[r²SCAN] NiPd2Zn9 in P-1: field gradient Vzz (Ni) = -3.02 ×10²¹ V/m², field gradient's asymmetry (Ni) = 0.23, quadrupole coupling size (Ni) = 11.8 MHz, highest NQR line (Ni) = 5.96 MHz, field gradient Vzz (Pd) = -3.88 ×10²¹ V/m², field gradient's asymmetry (Pd) = 0.56
[r²SCAN+rVV10] Tl2PbCl2F2 in I4/mmm: electron density of states mass = 3.0 m_e, effective density of conduction states at 300 K = 1.3e+20 per cm³, distance to the next conduction band = 0.14 eV, hole mass = 0.59 m_e, hole density of states mass = 1.5 m_e, effective density of valence states at 300 K = 4.5e+19 per cm³
[r²SCAN+rVV10] Ta3SCl7 in Cm: cohesive energy with spin-orbit coupling = 4.81 eV/atom
[r²SCAN+rVV10] CsEuS2 in R-3m: states at the Fermi level = 0.66 per eV per atom